First-principles data

* YAlSn2 in P4/mmm: r²SCAN average Y Bader charge 1.51 e, average Al Bader charge -0.07 e, average Sn Bader charge -0.72 e
* MgSc2S4 in Fd-3m: r²SCAN average Mg Bader charge 1.69 e, average Sc Bader charge 1.90 e, average S Bader charge -1.37 e